The (101) surface plane of Zr8N5 in C2/m, #12 was studied in r2SCAN, where its surface energy equals 2.06 J/m2.
Within r2SCAN, the (100) surface plane of CsN3O4 in Pca2_1, #29 is found to have a surface energy of 0.14 J/m2.
Within r2SCAN, the (310) surface plane of SrNi4Sn2 in I4/mcm, #140 (nonmagnetic calculation) is found to have a surface energy of 1.10 J/m2.
Within r2SCAN, the (0001) surface of La3Rh2 in R-3 is found to have a surface energy of 0.82 J/m2.
Within r2SCAN, the (01-12) surface plane of LaScPt2Ge2 in P-3m1, #164 is found to have a surface energy of 1.29 J/m2.
Within r2SCAN, the (11-1) surface of BiIn28Ga3O48 in P-1 is found to have a surface energy of 0.97 J/m2.
Within PBEsol, the (20-21) surface plane of GaTi3N2 in P6_3/mmc, #194 is found to have a surface energy of 1.93 J/m2.
The (21-30) surface plane of hexagonal WC in P-6m2, #187 was studied in r2SCAN, where its surface energy equals 4.12 J/m2. Measurements on WC (P-6m2) find a mean surface energy of 2.8 J/m².
Within r2SCAN+rVV10, the (10-10) surface plane of MgCdSeS in P3m1, #156 is found to have a surface energy of 0.54 J/m2.
Within r2SCAN, the (112) surface plane of Fe6AlSn in P4/mmm, #123 (remark: perhaps lowered by a distortion) is found to have a surface energy of 1.66 J/m2.
The (30-31) surface plane of ThAl3 in P6_3/mmc, #194 was studied in r2SCAN, where its surface energy equals 1.30 J/m2.
The (10-17) surface plane of YZrCo7 in R-3m, #166 was studied in r2SCAN, where its surface energy equals 2.24 J/m2.
Within r2SCAN+rVV10, the (100) surface plane of SrSi2 in Pnma, #62 is found to have a surface energy of 0.74 J/m2.
Within r2SCAN, the (11-1) surface plane of Ag9Si2O8(NO3) in P1, #1 (remark: may be polar) is found to have a surface energy of 0.45 J/m2.
Within r2SCAN, the (102) surface plane of LiCu7P8N16 in I-4, #82 (remark: may be polar) is found to have a surface energy of 1.69 J/m2.
Within r2SCAN+rVV10, the (116) surface of InSn2Bi in I-42d is found to have a surface energy of 0.54 J/m2.
Within r2SCAN, the (011) surface plane of Nd3IO7 in C222_1, #20 is found to have a surface energy of 0.54 J/m2.
Within r2SCAN, the (001) surface plane of Mg4Ti5GeO16 in Cm, #8 (remark: may be polar) is found to have a surface energy of 1.14 J/m2.
Within r2SCAN+rVV10, the (100) surface plane of G-phase Hf6Co16Ge7 is found to have a surface energy of 2.46 J/m2.
Within r2SCAN, the (10-12) surface plane of TiVB4 in P6/mmm, #191 is found to have a surface energy of 2.65 J/m2.
The (0001) surface plane of GaSiTe in P-3m1, #164 was studied in r2SCAN, where its surface energy equals 0.01 J/m2.
Within r2SCAN, the (20-21) surface of Ti6Ga2N in P-3m1 is found to have a surface energy of 1.85 J/m2.
Within r2SCAN, the (112) surface plane of FeGa4Al in I4/mcm, #140 is found to have a surface energy of 1.08 J/m2.
The (100) surface of Ba6ThO8 in Fm-3m was studied in r2SCAN, where its surface energy equals 0.48 J/m2.
The (103) surface plane of Magnéli phase V6O11 was studied in r2SCAN+rVV10, where its surface energy equals 1.16 J/m2.
The (100) surface plane of BaY4Si5O17 in P2_1/m, #11 was studied in r2SCAN, where its surface energy equals 1.24 J/m2.
The (02-21) surface plane of Ti3NbAl2 in P-3m1, #164 was studied in r2SCAN, where its surface energy equals 2.39 J/m2.
Within r2SCAN, the (110) surface of Co2ZnSi in P4/mmm is found to have a surface energy of 1.96 J/m2.
Within r2SCAN+rVV10, the (021) surface plane of CsBiHgTe3 in Cmcm, #63 is found to have a surface energy of 0.33 J/m2.
The (201) surface plane of Sc4As3Te in Cmmm, #65 was studied in r2SCAN+rVV10, where its surface energy equals 0.77 J/m2.
Within r2SCAN, the (211) surface plane of NdPt3 in Pm-3m, #221 is found to have a surface energy of 1.51 J/m2.
The (20-21) surface plane of LaPd3Pt2 in P6/mmm, #191 was studied in r2SCAN, where its surface energy equals 1.49 J/m2.